WC run on Ti-Ta-Ni compound Ti2TaNi (P4/mmm, no. 123) finished: DOS within ~0.2 eV of EF = 0.916 states/eV per atom, Fermi velocity averaged over the Fermi surface = 2.482 10⁵ m/s
r2SCAN+SOC run on Y-Pt-Pd-In compound YPtPdIn (F-43m, no. 216), (1 1 0) surface, 4.7 Å film finished: DOS within ~0.2 eV of EF = 0.482 states/eV per atom
vdW-DF3-opt2 run on (1 0 0) SrCaMgAsSb surface (Cmc21, no. 36), 9.0 Å film (remark: doubtful: it includes the strain energy of another functional's geometry) finished: surface energy = 0.93 J m-2
PET-OMat-S (machine-learned potential) run on Pd-Au-Al compound Pd7AuAl8 (Cm, no. 8) finished: V/N = 15.9 Å³/atom
DFT (r2SCAN) run on BaAgSi (barium silver silicide) (P63/mmc, no. 194), (11-20) surface, 10.9 Å film finished: WF = 3.11 eV
DFT (PBEsol) run on Cd4SnSe5 (cadmium tin selenide) (C2/m, no. 12), neutral Cd vacancy (site 1 of 2), 30-atom cell finished: DOS within ~0.4 eV of EF = 0.229 states/eV per atom
DFT (r2SCAN) run on Sr3ScTi2O9 (strontium scandium titanium oxide) (P-3m1, no. 164), Zr on the Sr site (site 2 of 2), 1 in 6 finished: energy of substitution = -2.30 eV
DFT (r2SCAN) run on Sc-Zr-Ni compound Sc4ZrNi5 (P4/mmm, no. 123), (1 1 0) surface, 6.6 Å film finished: ⟨dNN⟩ = 2.620 angstrom, distance between the top and bottom atomic planes of the slab = 4.600 angstrom, minimum distance between any two atoms = 2.511 angstrom
DFT (r2SCAN) run on La5Rh2Ge (lanthanum rhodium germanide) (Fmmm, no. 69), neutral Ge on the Rh site, 32-atom cell, from the pure elements finished: formation energy E_f = -0.45 eV
hybrid DFT (HSE06) run on GaSe, Cl substituting for Se in a sheet, 1 in 18 (remark: doubtful: the k-mesh, or the interpolation on it, may be too coarse) finished: WF = 3.92 eV
N12 run on Sr-Au-Cu-Ga compound Sr2Au3CuGa4 (C222, no. 21), Ge on the Ga site (site 1 of 3), 1 in 12 finished: DOS within ~0.4 eV of EF = 0.441 states/eV per atom
DFT (r2SCAN) run on CoPTe (Pbca, no. 61) finished: formation enthalpy = -0.30 eV per atom
DFT (PBEsol) run on Mg-Hf-Pt-Pd compound MgHfPtPd (F-43m, no. 216), (1 1 0) surface, 4.6 Å film finished: calculated band gap = 0.00 eV
vdW-DF2 run on Zn2BiSbO6 (R-3, no. 148), Se on the O site, 1 in 18 (remark: doubtful: it includes the strain energy of another functional's geometry) finished: energy of substitution = 2.89 eV
PET-MAD-S 1.6 (machine-learned potential) run on ordered BaS0.25Se0.75 (R-3m, no. 166) finished: Voigt–Reuss–Hill shear modulus = 24.85 GPa, Young's modulus (Voigt–Reuss–Hill average) = 61.97 GPa, c11 = 72.55 GPa, c12 = 22.00 GPa, c13 = 28.16 GPa, c33 = 65.36 GPa
N12-SX run on HgVO3 (P-1) finished: calculated band gap = 2.88 eV
optB88-vdW run on Ba-Ir-Sn compound BaIr2Sn2 (P4/nmm, no. 129), (1 0 0) surface, 9.1 Å film finished: DOS within ~0.2 eV of EF = 0.591 states/eV per atom
DFT (PBEsol) run on V3Mo2Ru (Cmmm) finished: formation enthalpy = -0.23 eV per atom
hybrid DFT (HSE06) run on Y2AuCuSi2 (P-6m2), Pt substituting for Cu, 1 in 4 finished: energy of substitution = -1.87 eV
DFT-LDA run on Ti4NiCu (P4/mmm), Zn substituting for Ni, 1 in 4 finished: DOS within ~0.4 eV of EF = 0.820 states/eV per atom
DFT (r2SCAN) run on Hf2ZrIrN (Cmcm), (110) surface, 6.2 Å film finished: calculated band gap = 0.00 eV
DFT (r2SCAN) run on Nb-Mo compound Nb3Mo (P4/mmm, no. 123), neutral Nb vacancy (next to 8 Nb), 32-atom cell finished: average outward displacement of the defect's nearest neighbors = -0.089 angstrom, max. displacement of host atoms = 0.089 angstrom
SOGGA run on Zr-Pt-Pd-Zn compound Zr3Pt2PdZn3 (P-62m, no. 189), (10-10) surface, 6.2 Å film (remark: doubtful: it includes the strain energy of another functional's geometry) finished: surface energy = 2.27 J m-2
DFT (PBEsol) run on Ti4AuN3 (titanium gold nitride) (P63/mmc, no. 194), B on the N site (site 2 of 2), 16.7% B finished: DOS within ~0.4 eV of EF = 0.514 states/eV per atom
DFT (PBEsol) run on Hf-Al compound Hf8Al (I4/mmm, no. 139), (0 0 1) surface, 8.5 Å film finished: surface energy = 1.87 J m-2
DFT-LDA run on (1 0 0) Cs2PbCl2At2 surface (I4/mmm, no. 139), 5.7 Å film (remark: doubtful: it includes the strain energy of another functional's geometry) finished: surface energy = 0.17 J m-2
hybrid DFT (HSE06) run on Ta-Al compound TaAl (I41/amd, no. 141), (0 0 1) surface, 10.7 Å film finished: WF = 4.07 eV
DFT (PBEsol) run on NiCu2Si (nickel copper silicide) (I-4m2, no. 119), (1 0 0) surface, 5.4 Å film finished: WF = 4.85 eV
DFT (PBEsol) run on Hf3Ti2Se8Te2, sheet finished: calculated E_LUMO − E_HOMO = 0.000 eV
DFT (r2SCAN) run on MnFe9Co2 (P4/mmm), neutral Mn-on-Fe antisite (site 4 of 4), 24-atom cell finished: average outward displacement of the defect's nearest neighbors = 0.032 angstrom, max. displacement of host atoms = 0.032 angstrom
r2SCAN50+SOC run on CsTlCdTiO4 (I-4, no. 82) finished: optical absorption threshold at 10 per micron = 6.918 eV, R(589 nm) = 8.605 %, optical constant n at 589 nm = 1.830, extinction coefficient k at 589 nm = 0.000, optical constant n at 193 nm = 2.253, extinction coefficient k at 193 nm = 0.000
DFT (PBEsol) run on V-Mn-Ir compound V4MnIr5 (P4/mmm, no. 123), Ta on the vanadium site (site 2 of 2), 25% Ta finished: unit-cell parameter a = 2.752 angstrom, cell parameter along the c axis = 18.25 angstrom, mean distance between the dopant and its 12 nearest neighbours = 2.789 angstrom, ΔV_atom/V_atom = 4.346 %